Calculated properties

When MnFeCoNi2 (Pm) (1 + 1 superlattice) is calculated with r2SCAN meta-GGA, the density of states within about 0.4 eV of the Fermi level is 0.782 states/eV per atom, the spin polarisation near the Fermi level is -59.87 % and the largest spin moment on one atom is 3.515 μB. When TaNbTiCN2 (Pm) (1 + 1 superlattice) is calculated with AM05, the density of states within about 0.4 eV of the Fermi level is 0.434 states/eV per atom. We ran r2SCAN meta-GGA on Nb2TiVSi4 (Pmm2) and found that its density of states within about 0.4 eV of the Fermi level is 0.492 states/eV per atom. We ran r2SCAN meta-GGA on W6ReMo (Pmmm) (2 + 2 superlattice) (remark: doubtful: differences from other cells or methods may come from unequal k-meshes, smearings or other settings) and found that its density of states within about 0.4 eV of the Fermi level is 0.613 states/eV per atom. We ran RPBE on Li2HfTa (Pmm2) and found that its density of states within about 0.4 eV of the Fermi level is 0.654 states/eV per atom. We ran MS2 on ZrTaGe2Si2 (C2) (1 + 1 superlattice) and found that its density of states within about 0.4 eV of the Fermi level is 0.279 states/eV per atom. We ran PBE+D3(BJ) on InBNAs (R3m) and found that its density of states within about 0.4 eV of the Fermi level is 0.037 states/eV per atom. When ordered Hf0.5Ti0.5VCN (P4/mmm) (1 + 1 superlattice) is calculated with SCAN, the density of states within about 0.4 eV of the Fermi level is 0.543 states/eV per atom. We ran DFT (PBE) on RuSi2 (Fm-3m) and found that its density of states within about 0.4 eV of the Fermi level is 0.638 states/eV per atom. When NbWSeSTe2 (P3m1) (2 + 2 superlattice) is calculated with DFT-LDA (remark: doubtful), the density of states within about 0.4 eV of the Fermi level is 0.459 states/eV per atom. When Cu3TeSe (Pm) (2 + 2 superlattice) is calculated with DFT (PBE), the density of states within about 0.4 eV of the Fermi level is 0.424 states/eV per atom. When HfCoNi (Imma) (1 + 1 superlattice) is calculated with r2SCAN meta-GGA, the density of states within about 0.4 eV of the Fermi level is 0.874 states/eV per atom, the spin polarisation near the Fermi level is -34.59 % and the largest spin moment on one atom is 1.200 μB.